compound & space group & functional & result \\
\hline
Tl2Al2Sb2O7 & P-3m1 & DD-r2SCANH with spin-orbit coupling & calculated band gap 5.04 eV \\
WAlGe & P3$_2$12 & r²SCAN & volume 14.9 Å³ per atom \\
Cs3Nb(O2)4 & I-42m & r2SCAN with independent particles and HSE06's gap, at 589 nm & birefringence at 589 nm, if that lies below the direct gap 0.066; refractive index at 589 nm, if that lies below the direct gap 1.75 \\
C54 TiGe$_2$ & - & r²SCAN & width of the hyperbolic range of photon energy 0.00 eV; chroma C* 3; lightness L* 77; redness a* 0.00; yellowness b* -3; least plasma energy over polarisations 4.91 eV \\